Computed values

Formula; Symmetry; Case; Functional; Remark; Result
H-containing Si vacancy near the interface of Si4O5N2 on (001) Si; -; at a depth of 1.0 Å in the Si from interface 1; DFT (r2SCAN); "one site in one model; the passivant doesn't stay bonded at the defect; the defect moves or rebonds away from this site; this method missed its lab check"; "d(Si-H), q = +1 1.458 Å; harmonic Si-H stretch frequency at charge +1 2358 cm⁻¹; anharmonic Si–H stretching frequency, charge state +1 2295 cm⁻¹; harmonic Si-D stretch wavenumber at charge state +1 1696 cm⁻¹; Si-D local vibrational mode (LVM) frequency with anharmonic correction, charge state +1 1664 cm⁻¹"
fluorinated (10-10)-oriented wurtzite ZnO, fluorine areal density 11.9×10¹⁴ cm⁻²; -; ligand transfer F* + PCl3 → Cl* + PFCl2, which hands Cl to a top Zn atom (originally bonded to 4 F and 1 O), cell area 1.34 nm²; r2SCAN+rVV10; the surface is metastable, as it has a lower form; "atomic charge of the reacting F atom at the transition state from Bader analysis -0.74 e; atomic charge of the reacting P atom at the transition state from Bader analysis 1.77 e; atomic charge of the reacting Cl atom at the transition state from Bader analysis -0.49 e"
α-cristobalite SiO2(101) with 4.9 single silanols per nm²; -; band of the Si-O stretch of O bonded to In and Si (one mode per cell) at the reacting site after the step In-O-H* + HfCl4 → In-O-HfCl3* + HCl (earlier: InMe3 binds at O-H and loses Me as CH4, then H2O replaces the grafted group's Me with OH, releasing CH4 (twice)), 1.6 nm² cell; r2SCAN+rVV10; "not checked against measurements; the product may have lower forms"; IR band intensity per simulation cell (electric field along the surface normal) 160 km/mol
nitrided 4H-SiC(11-20)/SiO2 stack; -; "Si atom (bonded to 1 H at 1.78 Å and 4 C at 1.89 to 1.95 Å; bonded to the added H; 6.8 Å into the 4H-SiC from the interface) at interstitial H (charge -1; 6.8 Å into the 4H-SiC from the interface) in a stack"; PBEsol ΔSCF on HSE06 geometries; "atoms' shifts narrowly missed their lab check; one small model of the interface; the frozen core made Si's shifts 12% too large in test molecules"; "Si 2p CLS vs. the mean BE inside defect-free 4H-SiC -0.50 eV; initial-state part of ΔEB(Si 2p) w.r.t. the mean EB of interior sites in 4H-SiC with the defect absent -0.44 eV; final-state shift ΔE_final(Si 2p) vs. the mean line inside defect-free 4H-SiC -0.06 eV"
clean (-111)-oriented monoclinic HfO2 surface; -; "surface Hf atom (bonded to 6 O, and to Br of the adsorbate; 1.3 Å below the adsorbate-free surface's top heavy atom; one of 2 alike) beside reacted Br2 (split into Br (on Hf) and Br (on O)), coverage 0.76 × 10¹⁴ cm⁻²"; PBEsol ΔSCF on r2SCAN+rVV10 geometries; "its lab check passed, but had no case like this; other products may be lower; less sure for a transition metal in a compound"; Hf 4f7/2 binding energy shift relative to the substrate peak 0.09 eV
amorphous In-Ga-Zn oxide (In:Ga:Zn = 1:1:4); -; Zn atom (bonded to 4 O at 1.90 to 2.00 Å), defect-free, quenched sample 5; LAK on r2SCAN geometries; "such values missed their lab check; a learned potential made the glass; the sign means little, as η is near 1"; ⁶⁷Zn quadrupole coupling constant (C_Q) -17.3 MHz
Br/Mo(100) with 10.1 Br atoms nm⁻² adsorbed on the originally clean surface; -; removal of one surface atom as Mo(g), cell area 0.79 nm²; RPBE//r2SCAN+rVV10; "not checked against measurements; an upper bound; r2SCAN+rVV10's magnetism here may be an artefact"; E_removal (easiest site found, any ligands from the surface) 5.63 eV
Pca2₁ Hf0.5Zr0.5O2 with 6.25% Ba on cation sites, compensated by vacancies on 3.12% of O sites; -; coherent with the (001) plane of the polar phase at 0% biaxial strain, in its own most stable orientation, one SQS supercell (Hf15Zr15Ba2O62); r2SCAN+rVV10; -; "effective CN of O 3.2; mean bond length of oxygen atoms 2.133 Å"
an extra F atom in amorphous Ta75Si25; -; in one cell, at the most stable site, with nearby atoms Ta 2.18, Ta 2.18, Ta 2.23, Ta 2.25 Å away, without zero-point energy; RPBE on rescaled r2SCAN geometries; "not checked against measurements; a learned potential made the glass"; solution energy per atom at the most stable site relative to F2 gas -1.73 eV
Ru(cod)(CO)3 adsorbed on Ru(0001) precovered with 7.5 NH per nm²; -; 1.59 nm² cell, cod: 1,5-cyclooctadiene; r2SCAN+rVV10//rev-vdW-DF2; "the same calculation in rev-vdW-DF2 missed its lab check on clean surfaces; it may split as it lands; the layer has a lower arrangement that the search missed"; adsorption energy E_ads (negative = bound) -3.90 eV
RhSi; Pnma, #62; Ar bound to the Rh vacancy; DFT (r2SCAN); "not checked against measurements; the small cell strains the interstitial, raising its energy"; "log10 of the vacancy concentration per host atom required to trap 50% of the Ar at 100 °C -50.1; log10 of the vacancy concentration per host atom required to trap 50% of the Ar at 400 °C -27.9; log10 of the vacancy concentration per host atom required to trap 50% of the Ar at 800 °C -17.6"
polar Pca2₁ phase of HfO2 with 6.25 cat.% Mg and 6.25 cat.% Mo; -; fully relaxed Hf28Mg2Mo2O64 supercell, one special quasi-random structure; hybrid DFT (HSE06); not checked against measurements; "a 5.252 Å; b lattice parameter 5.011 Å; c-axis lattice parameter 5.051 Å"
α-Al2O3; R-3c, #167; complex of a carbon-on-oxygen substitution and a calcium-on-aluminum substitution, charge 0, spin 1/2, about C1 symmetry, nucleus: Al with 5 O at 1.85 to 1.99 Å and 1 C at 2.14 Å, 2.14 Å from the atom with the most spin; hybrid DFT (HSE06); this charge is never the stable one; "²⁷Al nuclear quadrupole coupling constant (NQCC) -3.08 MHz; quadrupole asymmetry parameter 0.61; net spin within the atom's Voronoi cell 0.047 electrons; atomic s spin population ρs (PAW sphere) 0.007 electrons; spin-up minus spin-down p occupation in the atom's PAW sphere 0.015 electrons; integrated d spin density inside the atomic PAW sphere 0.008 electrons"
4H-SiC; -; complex of a magnesium-on-silicon substitution and a silicon-on-carbon antisite defect, on the quasi-cubic site of C and the quasi-cubic site of Si, net spin 1 μB at charge +3 and 2 μB at charge +2; hybrid DFT (HSE06); "it has rearranged away from the named sites; one charge is never the lowest (negative U); one vibration describes it poorly; such barriers missed their lab check, and real ones can be far lower"; "Marcus electron-capture barrier, q = +3 0.72 eV; Marcus barrier for valence-band hole capture by the +2 charge state 0.18 eV"
zincblende SiGe; -; niobium-on-silicon substitution, an ordered alloy, charge -1, spin 1, about Td symmetry, nucleus: Nb with 4 Ge at 2.53 Å, part of the defect and with the most spin; DD-PBE0 on HSE06 geometries; "transition-metal guests' couplings missed their lab check; much of the isotropic part may be the PAW potential's error; the PAW potential put a test molecule's isotropic part far off; the orbital term is left out, and may be large"; isotropic part of the ⁹³Nb hyperfine tensor -15.5 MHz
beta-Ga2O3; C2/m; W on Ga's site, charge +1, spin 1, on the Ga site with 6 O at a mean 2.00 Å, about C1 symmetry, nucleus: Ga with 4 O at 1.82 to 1.87 Å, 3.36 Å from the atom with the most spin; hybrid DFT (HSE06); the isotropic part lacks core polarization; "isotropic hyperfine parameter a(⁶⁹Ga) 39.5 MHz; dipolar hyperfine coupling T(⁶⁹Ga) (A∥ = A_iso + 2T) 1.63 MHz"